[DFT-r2SCAN] YB12 (yttrium dodecaboride) [#225]: formation energy = -0.27 eV per atom